an O vacancy with added F near the interface of amorphous HfO2 on amorphous In3GaZn2O8 (0.8 Å into the amorphous HfO2 from interface 1) was studied in r2SCAN (remark: one site in one model; the defect moves or rebonds away from this site; a lower structure may be missing; not checked against measurements), where its binding energy (positive if bound) relative to interstitial F 5.7 Å into the amorphous HfO2, Fermi level at the VBM of amorphous In3GaZn2O8 equals 0.29 eV, its EB, positive when bound, relative to interstitial F 5.7 Å deep in amorphous HfO2, EF at the centre of the amorphous In3GaZn2O8 gap equals 0.29 eV and its energy to release F to an interstitial site 5.7 Å into amorphous HfO2, Fermi level at the CBM of amorphous In3GaZn2O8 equals 0.29 eV.